Calculated properties

Within HISS, Zr2Ag3PdSn2 in Pn-3m (remark: doubtful: the cell and its end members may not have kept one structure) is found to have an E_mix (ref. ZrPd2Sn and ZrAg2Sn, both Fm-3m) of -11.88 meV/atom.
ZrAgPdSn in F-43m was studied in DFT (r2SCAN) (remark: doubtful), where its E_mix (ref. ZrPd2Sn and ZrAg2Sn, both Fm-3m) equals -30.38 meV/atom.